Calculated properties

- polar o-phase (Pca21) HfO2 (101) film with 4 layers of metal ions and vacuum on both sides, polar along c, F⁻ addition (positive face) paired with O-to-F exchange (negative face), 1 of each per cell, in-plane area 36 Å²: PBEsol on r²SCAN+rVV10 geometries (remark: not checked against measurements) γ_surf (mean of both faces, relative to the crystal and free HF and H2O at 0 K) 1.05 J/m^2, E − E_ref (ref.: bulk monoclinic P21/c with isolated HF and H2O at 0 K) 655.3 meV per cation, total energy of the corresponding bulk phase relative to the bulk m-phase (P21/c) 60.0 meV per cation, per-pair energy of placing charges on the bare film's surfaces by reaction with HF and elimination of H2O (negative means energetically favourable) -3.451 eV, vacuum level offset ΔE_vac (positive polar face minus negative polar face) -0.66 eV